r²SCAN+U run on monoclinic CuMoO3F2 in P21/m finished: largest magnetic moment from the spin density integrated over an atomic sphere = 0.78 μB, E(best non-AM order) − E(best AM order) = -1.1 meV per magnetic atom
r²SCAN run on FeNi2Ir3 in C2/m finished: largest magnetic moment from the spin density integrated over an atomic sphere = 3.19 μB